Calculated properties

formula	symmetry	functional	result
MnFe3P2	Pmc21	r2SCAN meta-GGA	magnetisation 1.22 T; spin polarisation at Fermi level -73 %
Na2SrNpCl8	P2/m	r2SCAN+rVV10	magnetisation 0.10 T